Formula  Case  Functional  Remark  E_seg(6→3), negative = favourable [eV]
clean (10-10) surface of AlN  neutral Y atom on Al's site, 1.23 nm² simulation cell  rev-vdW-DF2//r2SCAN+rVV10  r2SCAN+rVV10 missed its lab check; includes a rearrangement of the surface  -0.48